First-principles data

Crystal  System  Method  Remark  Quadrupole coupling C_Q of ⁷¹Ga [MHz]  Field-gradient asymmetry η
low-density non-crystalline InGaZnO4 (mass density 4.75 g/cm³)  Ga atom (bonded to 4 O; 3.26 Å from the defect) at an O vacancy holding one H (charge +1; as H on metal; the missing O was bonded to 1 Ga and 2 Zn; nearest metals Ga at 1.8 Å, Zn at 2.1 Å, Zn at 2.8 Å, In at 3.1 Å and Ga at 3.7 Å)  r2SCAN  such values missed their lab check; a learned potential made the glass  20.6  0.62